Calculated properties

| Crystal | Space group | Functional | Remark | Result |
|---|---|---|---|---|
| Na2Ga2S3Se | R3m, #160 | r2SCAN | doubtful: it includes the strain energy of another functional's geometry | ΔH_f -0.30 eV atom⁻¹ |
| AgAsSe | Pnma, #62 | PBEsol | - | volume 24.9 Å3/atom |